DFT results

crystal; functional; remark; result
AlxGa1−xAs (x = 0.125)–In0.125Ga0.875As0.625P0.375 heterointerface, strained to Al0.125Ga0.875As (001); HSE06 with spin–orbit coupling; -; "CBM of In0.125Ga0.875As0.625P0.375 relative to Al0.125Ga0.875As 0.001 eV; VBM of Al0.125Ga0.875As relative to In0.125Ga0.875As0.625P0.375 0.044 eV; computed band gap Eg of Al0.125Ga0.875As 1.436 eV; computed band gap Eg of In0.125Ga0.875As0.625P0.375 1.481 eV"
cubic SrPd2 (110)/orthorhombic Sr2Ta2O7 (010) interface; r2SCAN+rVV10; this method failed a lab check: work of separation; work of separation (WoS) 1.19 J m-2
rhombohedral RbNdS2 (10-14) covered by trigonal HfSe2 (0001); r2SCAN+rVV10 with HSE06 band edges; 4f levels left out; "VBM of HfSe2 relative to RbNdS2 -0.33 eV; CBM of HfSe2 relative to RbNdS2 -2.41 eV"
cubic TmAu (111)/trigonal CaMg2Sb2 (10-11) interface; r2SCAN+rVV10; this method failed a lab check: work of separation; work of separation (WoS) 1.28 J m-2
hexagonal Ru (10-11)/monoclinic YTaO4 (001) interface; r2SCAN+rVV10; -; "minimum atom–atom distance between film and substrate 2.02 Å; interface dipole potential step ΔV 0.26 eV"
tetragonal BaTiO3 (110)/orthorhombic Sb2S3 (100) interface; r2SCAN+rVV10; -; "work of separation (WoS) 0.60 J m-2; minimum atom–atom distance between film and substrate 2.89 Å; interface dipole potential step ΔV -0.04 eV"
YPt3/c-BN (001); r2SCAN meta-GGA; -; energy per unit interface area 3.36 J m-2
tetragonal Ga2AsP (100) [zincblende (110)] covered by cubic Ag2MoO4 (110); r2SCAN+rVV10 with HSE06 band edges; -; "VBM of Ag2MoO4 relative to Ga2AsP -1.74 eV; CBM of Ag2MoO4 relative to Ga2AsP -0.01 eV"